First-principles data

GaAlAs2 (P-4m2) with O on 6.25% of the As sites (1.4×10²¹ cm⁻³), ordered alloy, periodic array of neutral dopants, at the undoped r2SCAN lattice, site symmetry mm2, no spin-orbit coupling
functional: r2SCAN
remark: not checked against measurements; another form is close in energy, and other methods may prefer it; the conduction band edge is ill-defined
shift on doping of the fourth-lowest level into which the conduction band edge splits (majority spin): 0.610 eV
spectral weight of the fourth-lowest level into which the conduction band edge splits (majority spin): 21 %

4H-SiC (P63mc) doped with thallium to 3.0×10²¹ cm⁻³ (6.25% of the carbon sites), periodic neutral impurity centers of 3m symmetry, hexagonal site with a first shell of 4 Si, pristine r2SCAN lattice vectors, non-SOC calculation
functional: TASK on r2SCAN geometries
remark: not checked against measurements; the structure may be peculiar to so small a cell; another form is close in energy, and other methods may prefer it; the conduction band edge is ill-defined
doping-induced shift of the fourth-lowest level in the CB-edge splitting: 0.523 eV
spectral weight fraction of the fourth-lowest component of the split conduction band edge: 13 %

2H-WSe$_{2}$ (space group P63/mmc) with Ru replacing 4.17% of the W atoms (6.7×10²⁰ cm⁻³), layered bulk, q = 0 dopants in a periodic supercell, cell fixed at the host r2SCAN+rVV10 lattice, dopant site mm2, spin-orbit coupling not included
functional: HSE06 on r2SCAN+rVV10 geometries
remark: not checked against measurements; another form is close in energy, and other methods may prefer it
doping-induced shift of the fourth-lowest level in the CB-edge splitting: 0.077 eV
spectral weight fraction of the fourth-lowest component of the split conduction band edge: 11 %
shift on doping of the fifth-lowest level into which the conduction band edge splits: 0.330 eV
spectral weight of the fifth-lowest level into which the conduction band edge splits: 11 %